Compound & System & Theory & Remark & Result \\
\hline
hydroxylated ($\bar{1}$11) surface of monoclinic HfO$_{2}$ (2.3 terminal OH/nm², 2.3 bridging OH/nm², 2.3 H$_{2}$O/nm²) & O atom (bonded to C, and to Hf of the surface) of intact adsorbed acetic acid, surface coverage 0.76 nm⁻² & r2SCAN ΔSCF on r2SCAN+rVV10 geometries & not checked against measurements; at best metastable, as a reacted form is lower & core-level O 1s binding-energy shift (relative to O bonded to C in gaseous AcOH) -0.74 eV; initial-state part of the O 1s shift (relative to O bonded to C in gaseous AcOH) 0.95 eV; final-state (screening) part of the O 1s shift (relative to O bonded to C in gaseous AcOH) -1.69 eV \\
α-cristobalite SiO$_{2}$(101) with a single-silanol density of 4.9 nm⁻² & band of the torsion of OH bonded to Si (one mode per cell) at the reacting site before the step Zn-O-H* + Hf(NMe2)4 → Zn-O-Hf(NMe2)3* + HNMe2 (earlier: ZnMe2 binds at O-H and loses Me as CH4, then H2O replaces the grafted group's Me with OH, releasing CH4), simulation cell of 1.6 nm² & r2SCAN+rVV10 & not checked against measurements & infrared intensity (per cell, field normal to the surface) 0.4 km/mol \\